Calculated properties

We ran DFT-r2SCAN on Cs2RbOsO4 (No. 5) and found that its average atomic basin volume of cesium from Bader analysis is 33.2 Å3, its average atomic basin volume of rubidium from Bader analysis is 26.0 Å3, its average atomic basin volume of osmium from Bader analysis is 19.6 Å3 and its average atomic basin volume of oxygen from Bader analysis is 16.6 Å3. When HfZrZn2Ga2 (P-3m1) is calculated with DFT-r2SCAN, the average atomic basin volume of hafnium from Bader analysis is 15.5 Å3, the average atomic basin volume of zirconium from Bader analysis is 15.5 Å3, the average atomic basin volume of zinc from Bader analysis is 16.1 Å3 and the average atomic basin volume of gallium from Bader analysis is 18.8 Å3. We ran DFT-r2SCAN on Mo$_2$Ni$_6$Rh (C2/m) and found that its average atomic basin volume of molybdenum from Bader analysis is 12.8 Å3, its average atomic basin volume of nickel from Bader analysis is 11.0 Å3 and its average atomic basin volume of rhodium from Bader analysis is 14.7 Å3. When Tl3UF7 (Cm) is calculated with r²SCAN+U, the average atomic basin volume of thallium from Bader analysis is 30.5 Å3, the average atomic basin volume of uranium from Bader analysis is 16.9 Å3 and the average atomic basin volume of fluorine from Bader analysis is 16.0 Å3. We ran r²SCAN+rVV10 on LaGaBi$_2$ (P6/mmm) and found that its average atomic basin volume of lanthanum from Bader analysis is 24.0 Å3, its average atomic basin volume of gallium from Bader analysis is 20.3 Å3 and its average atomic basin volume of bismuth from Bader analysis is 36.3 Å3. We ran DFT-r2SCAN on La4RuCu3 (P4/mmm) and found that its average atomic basin volume of lanthanum from Bader analysis is 23.2 Å3, its average atomic basin volume of ruthenium from Bader analysis is 26.1 Å3 and its average atomic basin volume of copper from Bader analysis is 23.9 Å3. When AgPtO$_3$ (Fd$\bar{3}$m) is calculated with DFT-r2SCAN, the average atomic basin volume of silver from Bader analysis is 19.0 Å3, the average atomic basin volume of platinum from Bader analysis is 12.3 Å3 and the average atomic basin volume of oxygen from Bader analysis is 10.6 Å3. When Ni$_8$Ge$_2$As (C2/m) is calculated with DFT-r2SCAN, the average atomic basin volume of nickel from Bader analysis is 11.0 Å3, the average atomic basin volume of germanium from Bader analysis is 12.6 Å3 and the average atomic basin volume of arsenic from Bader analysis is 13.9 Å3. When SrAu$_2$SnGe (P4/nmm) is calculated with DFT-r2SCAN, the average atomic basin volume of strontium from Bader analysis is 19.4 Å3, the average atomic basin volume of gold from Bader analysis is 26.6 Å3, the average atomic basin volume of tin from Bader analysis is 24.4 Å3 and the average atomic basin volume of germanium from Bader analysis is 19.0 Å3. When Ni$_2$In$_3$ (P$\bar{3}$m1) is calculated with DFT-r2SCAN, the average atomic basin volume of nickel from Bader analysis is 14.6 Å3 and the average atomic basin volume of indium from Bader analysis is 19.6 Å3. We ran DFT-r2SCAN on CaY$_2$Zr$_3$N$_6$ (C2/m) and found that its average atomic basin volume of calcium from Bader analysis is 11.2 Å3, its average atomic basin volume of yttrium from Bader analysis is 12.9 Å3, its average atomic basin volume of zirconium from Bader analysis is 11.4 Å3 and its average atomic basin volume of nitrogen from Bader analysis is 14.4 Å3. We ran DFT-r2SCAN on GaNpO$_4$(OH)$_2$ (P$\bar{1}$) and found that its average atomic basin volume of gallium from Bader analysis is 7.0 Å3, its average atomic basin volume of neptunium from Bader analysis is 13.5 Å3, its average atomic basin volume of oxygen from Bader analysis is 13.5 Å3 and its average atomic basin volume of hydrogen from Bader analysis is 2.2 Å3. When HfZr2TaN (P4/mmm) is calculated with DFT-r2SCAN, the average atomic basin volume of hafnium from Bader analysis is 16.6 Å3, the average atomic basin volume of zirconium from Bader analysis is 15.7 Å3, the average atomic basin volume of tantalum from Bader analysis is 30.0 Å3 and the average atomic basin volume of nitrogen from Bader analysis is 11.7 Å3. We ran DFT-r2SCAN on YPt6In (P4/mmm) and found that its average atomic basin volume of yttrium from Bader analysis is 12.0 Å3, its average atomic basin volume of platinum from Bader analysis is 18.1 Å3 and its average atomic basin volume of indium from Bader analysis is 12.9 Å3. We ran DFT-r2SCAN on Mg$_2$NbPt$_3$Sb$_3$ (Cc) and found that its average atomic basin volume of magnesium from Bader analysis is 6.0 Å3, its average atomic basin volume of niobium from Bader analysis is 15.1 Å3, its average atomic basin volume of platinum from Bader analysis is 27.2 Å3 and its average atomic basin volume of antimony from Bader analysis is 25.8 Å3. When Co$_4$Ir (I4/m) is calculated with DFT-r2SCAN, the average atomic basin volume of cobalt from Bader analysis is 10.5 Å3 and the average atomic basin volume of iridium from Bader analysis is 17.0 Å3. We ran DFT-r2SCAN on FePt$_3$Al (C2/c) and found that its average atomic basin volume of iron from Bader analysis is 9.7 Å3, its average atomic basin volume of platinum from Bader analysis is 19.2 Å3 and its average atomic basin volume of aluminum from Bader analysis is 5.0 Å3. When Zr$_3$Se (Pnma) is calculated with DFT-r2SCAN, the average atomic basin volume of zirconium from Bader analysis is 19.9 Å3 and the average atomic basin volume of selenium from Bader analysis is 23.3 Å3. When Li$_4$CuI$_5$ (R3m) is calculated with r²SCAN+rVV10, the average atomic basin volume of lithium from Bader analysis is 4.0 Å3, the average atomic basin volume of copper from Bader analysis is 17.6 Å3 and the average atomic basin volume of iodine from Bader analysis is 54.3 Å3. When MgCu$_4$Al$_8$ (I4/mmm) is calculated with DFT-r2SCAN, the average atomic basin volume of magnesium from Bader analysis is 6.6 Å3, the average atomic basin volume of copper from Bader analysis is 19.3 Å3 and the average atomic basin volume of aluminum from Bader analysis is 13.5 Å3. We ran DFT-r2SCAN on Sc$_4$Co$_2$Pt (R$\bar{3}$m) and found that its average atomic basin volume of scandium from Bader analysis is 12.1 Å3, its average atomic basin volume of cobalt from Bader analysis is 25.2 Å3 and its average atomic basin volume of platinum from Bader analysis is 26.0 Å3. We ran DFT-r2SCAN on Sc2NiPt (Amm2) and found that its average atomic basin volume of scandium from Bader analysis is 11.2 Å3, its average atomic basin volume of nickel from Bader analysis is 21.0 Å3 and its average atomic basin volume of platinum from Bader analysis is 27.2 Å3. We ran DFT-r2SCAN on AgPb$_2$TeO$_6$ (R3) and found that its average atomic basin volume of silver from Bader analysis is 17.6 Å3, its average atomic basin volume of lead from Bader analysis is 20.4 Å3, its average atomic basin volume of tellurium from Bader analysis is 9.0 Å3 and its average atomic basin volume of oxygen from Bader analysis is 13.4 Å3.